Computed values

Cu (space group Fm-3m), solute Sn on the (111) surface, unreconstructed, with the B step (close-packed, with a triangular microfacet), on the vicinal (332) surface with terraces 11.7 Å wide, one Sn per 7.6 Å of step, with Sn in place of a top-layer Cu atom in the terrace's middle / DFT-PBEsol / Δz above the unrelaxed top layer of the terrace: 0.52 Å / d_min(Sn-Cu): 2.62 Å